DFT results

| compound | space group | system | theory | Γ$_{4ph}$/Γ$_{total}$ of heat-carrying phonons at 300 K (r2SCAN, BTE) [%] | mean free path above which phonons carry half of the heat at 300 K (Boltzmann transport, r²SCAN) [nm] |
|---|---|---|---|---|---|
| Pd-Tl compound Pd$_{3}$Tl | P6$_{3}$/mmc, No. 194 | temperature: 300 | r²SCAN | 13.0 | 6.3 |